DFT results

We ran DFT-r2SCAN on Cu<sub>2</sub>La<sub>2</sub>O<sub>5</sub> in Pbam and found that its calculated band gap E<sub>g</sub> is 0.00 eV.
When the (100) surface of V8N in P42/mnm (4.3 Å film) is calculated with HISS, the calculated band gap E<sub>g</sub> is 0.00 eV.
We ran DFT-HSE06 on ordered CdS<sub>0.6</sub>Te<sub>0.4</sub> in R3m and found that its calculated band gap E<sub>g</sub> is 0.69 eV. When CdS0.6Te0.4 (alloy) is measured, the optical gap is 1.54 eV (film, direct allowed transition, Tauc plot).
When the (100) surface of WRuNi2 in I4/mmm (7.3 Å film) is calculated with WC, the calculated band gap E<sub>g</sub> is 0.00 eV.